PBEsol predicts that Fe3 Te4 (C2/m, no. 12) (remark: not the ground state) has a volume of 19.3 Å³/atom.

HSE06 predicts that MgMoF6 (R-3) (remark: doubtful) has a theoretical band gap of 2.04 eV.

AM05 predicts that S1 Sc2 Se2 (C2/m, no. 12) has a theoretical Eg (direct) of 1.335 eV.

r2SCAN+D3(BJ) predicts that Cl4 Cu1 Ga1 (P-1, no. 2) has a theoretical band gap of 2.09 eV.

r2SCAN+D3(BJ) predicts that Al6 Si5 (R-3c, no. 167) (on the lattice of Al6Ge5) has a directional harmonic mean hole mass ⟨1/mh*⟩⁻¹ of 0.364 m0.

PET-OMAD-S (machine-learned potential) predicts that Ca1 O8 Sr1 Y4 (Amm2, no. 38) (+1.2% biaxial strain in the (001) plane) has a volume of 14.4 Å³/atom.

HSE06 predicts that Mg8Pt4Pd2ZnAu (P2/m) has a theoretical band gap of 0.00 eV.

PBEsol predicts that Be1 Mg3 S6 Zn2 (Cm, no. 8) has a ΔEf of -1.12 eV atom⁻¹.

PET-OMat-S (machine-learned potential) predicts that Ag1 Al1 In1 Li1 S4 (I-4, no. 82) has a lowest Γ-point phonon frequency excluding acoustic modes (imaginary reported as negative) of 53.42 cm⁻¹.

PBEsol gives Au2 Co1 Fe4 Pd1 (I4/mmm, no. 139) a volume of 13.2 Å³/atom.

SevenNet-0 (machine-learned potential) predicts that Ta2V3Rh (R-3m) has a ΔEf of -0.27 eV atom⁻¹.

r²SCAN gives Ni1 O2 Rb3 (P4_2/mnm, no. 136) (+0.75% uniaxial strain along [110]) a volume of 24.1 Å³/atom.